First-principles data

Ti-Ni-Ir-Pt compound TiNiIrPt (Pmmm); r2SCAN; CIE 1976 lightness 85; CIE a* -1; CIELAB yellow-blue coordinate b* 0.00; chroma (C*_ab) 1
Cu-Au-Zn compound Cu6AuZn (P-6m2); r2SCAN; CIE 1976 lightness 88; CIE a* 0.00; CIELAB yellow-blue coordinate b* 7; chroma (C*_ab) 7